First-principles data

1. Ti6AlInN2 [Fm-3m]: LDA density of states within about 0.4 eV of the Fermi energy 1.046 states/eV per atom, max. Γ phonon freq. (computed cell) 649.5 cm^-1
2. CuAl [Pmmn], on the lattice of AgAl: GGA-PBEsol density of states within about 0.4 eV of the Fermi energy 0.337 states/eV per atom
3. Si4CGe3 [Amm2, no. 38]: BLYP density of states within about 0.4 eV of the Fermi energy 0.091 states/eV per atom
4. BaAu2GaIn [F222, no. 22]: r²SCAN+SOC density of states within about 0.4 eV of the Fermi energy 0.517 states/eV per atom